Calculated properties

## MgRh6Pd in C2/m
PET-OMat-S (machine-learned potential) results
remark: without LO-TO splitting
ω_max(Γ): 312 cm^-1

## NiLiNaKO2 in I-4m2
PET-OMat-S (machine-learned potential) results
remark: without LO-TO splitting
ω_max(Γ): 648 cm^-1

## iridium nickel germanide (Ir7NiGe4) in C2/m
SevenNet-l3i5 (machine-learned potential) results
remark: without LO-TO splitting
ω_max(Γ): 265 cm^-1

## W-Ir-Cu compound WIrCu4 in F-43m
PBEsol results
remark: without LO-TO splitting
ω_max(Γ): 424 cm^-1